DFT results

ωB97X-D3(BJ) run on gaseous Nb(NtBu)(NEt2)3⁺, doublet, cation of: (tert-butylimido)tris(diethylamido)niobium (TBTDEN) finished: lowest Hirshfeld spin population on one diethylamido ligand = 0.00, highest Hirshfeld spin population on one diethylamido ligand = 0.89
ωB97X-D3(BJ) run on gaseous SiH2(NEt2)2⁺, doublet, cation of: bis(diethylamino)silane (BDEAS) finished: lowest Hirshfeld spin population on one diethylamido ligand = 0.04, highest Hirshfeld spin population on one diethylamido ligand = 0.91